Computed values

compound  space group  system  experimental value  theory  vacuum work function [eV]
VAu5(110) surface  Cmmm  terminated by a half-occupied layer of Au over Au and Au  -  r2SCAN meta-GGA  4.86
anti-Th3P4-type Tb4Bi3(211) surface  -  terminated by Tb over Tb and Bi  -  r²SCAN+rVV10  2.77
Sc6IrTe2(11-20) surface  P-62m  terminated by 2 Sc over IrTe2  -  r2SCAN meta-GGA  2.95
TiSi(111) surface  Cmcm  terminated by Si over Ti  -  r2SCAN meta-GGA  4.46
Ti2GeC MAX phase(0001) surface  -  terminated by Ge over Ti  -  r2SCAN meta-GGA  5.54
half-Heusler LiAlSi(311) surface  -  terminated by a half-occupied layer of Si over Li  -  r2SCAN meta-GGA  3.91
CaCu4In  F-43m  (110) surface, ending in half a plane of Cu over CaCu2In  -  r2SCAN meta-GGA  3.72
MgZnRhO4(011) surface  Imma  terminated by a half-occupied layer of Rh over Zn  -  r2SCAN meta-GGA  4.47
Cu3TeS3Cl(11-20) surface  R3m  terminated by CuTeSCl over Cu  -  r2SCAN meta-GGA  5.48
hexagonal Laves phase MgCo2(10-11) surface  -  terminated by MgCo over Mg  -  r2SCAN meta-GGA  3.63
Fe15Ge(001) surface  Cmmm  terminated by 4 Fe over 4 Fe and 4 Fe  -  r2SCAN meta-GGA  4.86
TiW3  Immm  (011) surface, ending in W over W and W  -  r2SCAN meta-GGA  4.07
EuRh2(111) surface  Fd-3m  terminated by a half-occupied layer of Rh over Eu  -  r2SCAN meta-GGA  2.54
NbN(001) surface  I41md  terminated by N over Nb  NbN (phase not stated): work function = 3.92 eV  r2SCAN meta-GGA  5.35
Sc2Pt2In(110) surface  P4/mbm  terminated by 2 In over Sc  -  r2SCAN meta-GGA  4.31
Zr2WSi2  P4/mbm  (110) surface, ending in Zr2Si2 over Si  -  r2SCAN meta-GGA  4.15
IrP3O9(01-1) surface  P-1  terminated by O over P  -  r2SCAN meta-GGA  7.84
cubic Laves phase HfNi2(110) surface  -  terminated by a half-occupied layer of Ni over HfNi  -  r2SCAN meta-GGA  4.14
SrRhGe3(101) surface  I4mm  terminated by a half-occupied layer of Sr over Ge and Rh  -  r2SCAN meta-GGA  2.87
Tm3Fe4Ge4(001) surface  Immm  terminated by TmGe2 over Tm  -  r2SCAN meta-GGA  4.37
FeCoAs  P-62m  (11-21) surface, ending in CoAs over Fe  -  r2SCAN meta-GGA  4.65
Sr2Zn4InGe3  P-4m2  (001) surface, ending in half a plane of Zn over InGe  -  r2SCAN meta-GGA  4.22
Th6Mg23  Fm-3m  (100) surface, ending in 4 Mg over 4 Mg and Th  -  r2SCAN meta-GGA  3.46
CePt2B(10-11) surface  P6222  terminated by CePt over Pt  -  r2SCAN meta-GGA  3.17